2H-tungsten(IV) selenide in P63/mmc, hafnium incorporated on the tungsten sublattice (HfW), substitution level 1/8; HSE06 (remark: doubtful: it includes the strain energy of another functional's geometry); substitution energy -0.70 eV
Ti2Co3Sn2 in R3m, Fe substituting for Co (site 2 of 3), 1 in 12; SevenNet-0 (machine-learned potential); substitution energy 0.03 eV
Na2AcYSe4 in P2/m, lead incorporated on the sodium sublattice (PbNa) (site 1 of 2), substitution level 1/8; PBEsol; substitution energy 2.14 eV
NbPd5Zn in P4/mmm, aluminum incorporated on the zinc sublattice (AlZn), substitution level 1/4; HSE06; substitution energy -1.36 eV
LaPtAuGa2 in Cmme, iridium incorporated on the platinum sublattice (IrPt), substitution level 1/6; r2SCAN; substitution energy 0.86 eV
Li4TeO5 in P-1, F substituting for O (site 5 of 5), 1 in 20; SevenNet-l3i5+D3(BJ) (machine-learned potential); substitution energy -0.77 eV
M-yttrium orthotantalate in C2/c, germanium incorporated on the tantalum sublattice (GeTa), substitution level 1/4; LDA (remark: doubtful: it includes the strain energy of another functional's geometry); substitution energy 6.65 eV
Ti5Se4 in I4/m, tellurium incorporated on the selenium sublattice (TeSe), substitution level 1/12; MACE-MPA-0 (machine-learned potential); substitution energy 1.01 eV
B2 cobalt monoaluminide in Pm-3m, indium incorporated on the aluminum sublattice (InAl), substitution level 1/16; rev-vdW-DF2 (remark: doubtful: it includes the strain energy of another functional's geometry); substitution energy 2.17 eV
PbTi3O7 in P21/m, scandium incorporated on the titanium sublattice (ScTi) (site 3 of 3), substitution level 1/12; r2SCAN; substitution energy 1.05 eV
Ge2Bi2Te5 in R3m, cadmium incorporated on the bismuth sublattice (CdBi) (site 2 of 2), substitution level 1/8; rVV10; substitution energy -0.08 eV
Ca3Pt2Ga9 in C2/m, magnesium incorporated on the calcium sublattice (MgCa) (16-fold site), substitution level 1/6; vdW-DF-C09 (remark: doubtful: it includes the strain energy of another functional's geometry); substitution energy 1.94 eV
Ca3InNSb2 in Immm, Ge substituting for Sb, 1 in 10; r2SCAN; substitution energy 1.62 eV
L12 NbRu3 in Pm-3m, aluminum incorporated on the ruthenium sublattice (AlRu), substitution level 1/24; optB88-vdW (remark: doubtful: it includes the strain energy of another functional's geometry); substitution energy -1.01 eV
Y2Rh5P2 in P4/mmm, selenium incorporated on the phosphorus sublattice (SeP), substitution level 1/8; mBEEF (remark: doubtful: it includes the strain energy of another functional's geometry); substitution energy 1.28 eV
HgZnS2 in P-4m2, phosphorus incorporated on the sulfur sublattice (PS), substitution level 1/16; PET-MAD-S 1.6 (machine-learned potential); substitution energy 1.54 eV